First-principles data

Q: What does HSE06 give for Si hopping along Si⁰-Si²⁺-O at a Si(110)/SiO2 interface, model D (entry 40: Si-Si 2.34 Å, Si-O-Si 140°) at -0.1% strain?
A: The formation energy relative to the atom in crystalline Si is 3.68 eV.